Simulation summary

Q: What does PBEsol give for Na on Ga's site in zinc-blende GaSb (space group F-43m) (charge -2, Na relaxed off the site, like an interstitial beside a vacancy) (remark: from a small supercell, whose images affect the defect strongly; the host's gap nearly or wholly closes in this functional)?
A: The stretching force constant between Na and Ga (the 3 nearest Ga among the neighbors of Na and of its starting site) is 1.5 eV/Å², the stretching force constant between Na and Sb (the 3 nearest Sb among the neighbors of Na and of its starting site) is 2.4 eV/Å², the stretching force constant between Na and Sb (the 4th to 6th nearest Sb among the neighbors of Na and of its starting site) is 0.9 eV/Å² and the stretching force constant between Na and Sb (the 7th nearest Sb among the neighbors of Na and of its starting site) is 0.1 eV/Å².